When scandium indium sulfide (ScInS2) (R-3m) is calculated with HSE06, the stiffness matrix element C13 is 28.70 GPa, the stiffness matrix element C33 is 106.7 GPa, the stiffness matrix element C44 is 22.30 GPa, the Poisson's ratio νH in the Hill approximation is 0.266, the polycrystalline longitudinal elastic wave velocity vl is 4.713 km/s and the transverse sound velocity vt of the polycrystalline aggregate is 2.660 km/s.